Calculated properties

crystal & case & functional & greatest force pulling the W back [eV/Å] & rise of the W at the greatest force [Å] & angle of its flight from the normal (as the W comes clear) [degrees] & kinetic energy of its lateral motion (as the W comes clear) [eV] & kinetic energy of the slab (as the W comes clear) [eV] & largest displacement in the slab (as the W comes clear) [Å] \\
\hline
initially clean W(110) with 1.2 O atoms added per nm² & recoil ejection of W from the surface, W kicked along the outward surface normal with 11.45 eV, bonded by 10 W-W and 1 W-O bonds, 1.16 Å beneath the topmost atom, 0.85 nm² supercell, T = 0 K, single trajectory & r²SCAN molecular dynamics & 4.13 & 0.54 & 17 & 0.06 & 0.38 & 0.30 \\